DFT results

Task: estimate the r2SCAN meta-GGA result for NiSiTh [No. 109].
Answer: density 9.09 g/cm^3, E$_{compound}$ − E$_{competing}$ phases -36 meV per atom, E$_{coh}$ 5.92 eV per atom and electronic DOS g(E$_F$) 0.77 per eV per atom

Task: estimate the DFT (PBE) result for CI$_2$Na$_2$O$_2$ [No. 12].
Answer: density 2.30 g/cm^3, E$_{compound}$ − E$_{competing}$ phases 29 meV per atom and E$_{coh}$ 3.98 eV per atom

Task: estimate the r2SCAN meta-GGA result for RbKAgF6 [Cm].
Answer: density 4.06 g/cm^3, E$_{compound}$ − E$_{competing}$ phases 3 meV per atom and E$_{coh}$ 3.10 eV per atom

Task: estimate the r2SCAN meta-GGA result for B$_{12}$Ca$_3$Li$_2$Si$_2$ [No. 139].
Answer: density 2.23 g/cm^3, E$_{compound}$ − E$_{competing}$ phases 37 meV per atom, E$_{coh}$ 5.32 eV per atom and electronic DOS g(E$_F$) 0.16 per eV per atom

Task: estimate the r2SCAN meta-GGA result for LiMgNaSn [No. 216].
Answer: density 3.34 g/cm^3, E$_{compound}$ − E$_{competing}$ phases 11 meV per atom and E$_{coh}$ 2.24 eV per atom

Task: estimate the r2SCAN meta-GGA result for KNiSe$_3$V [No. 63].
Answer: density 4.79 g/cm^3, E$_{compound}$ − E$_{competing}$ phases 30 meV per atom, E$_{coh}$ 3.86 eV per atom and electronic DOS g(E$_F$) 0.25 per eV per atom

Task: estimate the r2SCAN meta-GGA result for CdHfO3 [R32].
Answer: density 8.57 g/cm^3, E$_{compound}$ − E$_{competing}$ phases 62 meV per atom and E$_{coh}$ 5.91 eV per atom

Task: estimate the r2SCAN meta-GGA result for As$_2$Au$_3$Li [No. 8] (ISPIN = 1).
Answer: density 8.94 g/cm^3 and E$_{coh}$ 3.07 eV per atom

Q: What does r2SCAN+rVV10 give for Br$_6$HoLi$_3$ [No. 12]?
A: The density is 4.36 g/cm^3 and the E$_{compound}$ − E$_{competing}$ phases is 4 meV per atom.

Q: What does r2SCAN meta-GGA give for Al$_8$Fe$_4$Mn [No. 139]?
A: The density is 4.54 g/cm^3, the E$_{compound}$ − E$_{competing}$ phases is 46 meV per atom, the E$_{coh}$ is 4.11 eV per atom and the electronic DOS g(E$_F$) is 0.41 per eV per atom.

Q: What does r2SCAN meta-GGA give for Cu$_2$LiSn [No. 59]?
A: The density is 7.23 g/cm^3, the E$_{coh}$ is 3.30 eV per atom and the electronic DOS g(E$_F$) is 0.258 per eV per atom.

Q: What does r2SCAN+U give for Na2BaMn(PO4)2 [P-3m1]?
A: The density is 3.97 g/cm^3.

Q: What does r2SCAN+rVV10 give for CsAgF5 [P4/nmm]?
A: The density is 4.37 g/cm^3, the E$_{compound}$ − E$_{competing}$ phases is 34 meV per atom and the E$_{coh}$ is 2.89 eV per atom.

Q: What does r2SCAN meta-GGA give for HKMn$_2$S$_2$ [No. 123]?
A: The density is 3.23 g/cm^3, the E$_{compound}$ − E$_{competing}$ phases is 64 meV per atom and the E$_{coh}$ is 3.51 eV per atom.

Q: What does r2SCAN+D4 give for AlNb2O6 [Cmmm]?
A: The density is 5.34 g/cm^3 and the E$_{compound}$ − E$_{competing}$ phases is 33 meV per atom.

Q: What does DFT (PBE) give for CsNaCl2 [R-3m]?
A: The density is 2.89 g/cm^3, the E$_{compound}$ − E$_{competing}$ phases is 62 meV per atom and the E$_{coh}$ is 3.03 eV per atom.

Q: What does r2SCAN meta-GGA give for FeSb$_2$Ti$_5$ [No. 140]?
A: The density is 6.43 g/cm^3, the E$_{compound}$ − E$_{competing}$ phases is 27 meV per atom, the E$_{coh}$ is 4.59 eV per atom and the electronic DOS g(E$_F$) is 0.92 per eV per atom.

Q: What does r2SCAN meta-GGA give for NaCdF3 [R3c]?
A: The density is 4.50 g/cm^3, the E$_{compound}$ − E$_{competing}$ phases is 20 meV per atom and the E$_{coh}$ is 3.61 eV per atom.

Q: What does r2SCAN meta-GGA give for As$_4$FeOs [No. 18]?
A: The density is 9.37 g/cm^3, the E$_{compound}$ − E$_{competing}$ phases is 16 meV per atom and the E$_{coh}$ is 4.24 eV per atom.

Task: estimate the DFT (PBE) result for Mn3Sb2Te2 [C2/m].
Answer: density 6.94 g/cm^3, E$_{compound}$ − E$_{competing}$ phases 18 meV per atom, E$_{coh}$ 3.21 eV per atom and electronic DOS g(E$_F$) 0.47 per eV per atom

Task: estimate the r2SCAN+rVV10 result for BH$_4$NaO$_4$ [No. 3].
Answer: density 2.02 g/cm^3, E$_{compound}$ − E$_{competing}$ phases 39 meV per atom and E$_{coh}$ 4.43 eV per atom
Measurements on BH4NaO4 (triclinic, P-1) find a density of 1.905 g/cm³ (298 K).

Task: estimate the r2SCAN+rVV10 result for S$_6$Ti$_2$Zr [No. 11].
Answer: density 3.42 g/cm^3, E$_{compound}$ − E$_{competing}$ phases 15 meV per atom and E$_{coh}$ 5.40 eV per atom

Task: estimate the rev-vdW-DF2 result for Ag$_2$Cl$_3$K$_5$Se$_2$ [No. 166].
Answer: density 3.21 g/cm^3 and E$_{compound}$ − E$_{competing}$ phases 6 meV per atom

Q: What does r2SCAN+U+rVV10 give for Cs$_2$I$_4$Mn [No. 121]?
A: The density is 4.25 g/cm^3 and the E$_{compound}$ − E$_{competing}$ phases is 50 meV per atom.

Q: What does r2SCAN meta-GGA give for BrF$_3$PdTl$_2$ [No. 38]?
A: The density is 7.01 g/cm^3 and the E$_{coh}$ is 3.23 eV per atom.

Q: What does r2SCAN meta-GGA give for BLi$_9$N$_4$ [No. 15]?
A: The density is 1.58 g/cm^3, the E$_{compound}$ − E$_{competing}$ phases is 39 meV per atom and the E$_{coh}$ is 3.45 eV per atom.

Q: What does r2SCAN+U give for AgCoF$_6$ [No. 2]?
A: The density is 4.45 g/cm^3 and the E$_{compound}$ − E$_{competing}$ phases is 13 meV per atom.

Q: What does r2SCAN meta-GGA give for α-cristobalite GeO$_2$?
A: The density is 3.94 g/cm^3, the E$_{compound}$ − E$_{competing}$ phases is 72 meV per atom and the E$_{coh}$ is 4.93 eV per atom.
In experiments on GeO2 (amorphous), the density is 3.655 g/cm³ (initial bulk density of shock-wave sample). In experiments on GeO2 (rutile, P42/mnm), the cohesive energy is 340.9 kcal/mol.

Task: estimate the r2SCAN+rVV10 result for Br$_3$INb [No. 8].
Answer: density 4.96 g/cm^3, E$_{compound}$ − E$_{competing}$ phases 31 meV per atom and E$_{coh}$ 3.45 eV per atom

Task: estimate the r2SCAN meta-GGA result for BCoW [No. 62].
Answer: density 13.92 g/cm^3, E$_{compound}$ − E$_{competing}$ phases -16 meV per atom, E$_{coh}$ 6.67 eV per atom and electronic DOS g(E$_F$) 0.20 per eV per atom
Experimentally, it has a density of 13.69 g/cm³.

Q: What does r2SCAN meta-GGA give for AlBCaH$_8$ [No. 111]?
A: The density is 1.05 g/cm^3, the E$_{compound}$ − E$_{competing}$ phases is 60 meV per atom and the E$_{coh}$ is 3.05 eV per atom.

Q: What does DFT (PBE) give for NbV [No. 227]?
A: The density is 7.52 g/cm^3, the E$_{compound}$ − E$_{competing}$ phases is 119 meV per atom, the E$_{coh}$ is 6.11 eV per atom and the electronic DOS g(E$_F$) is 1.75 per eV per atom.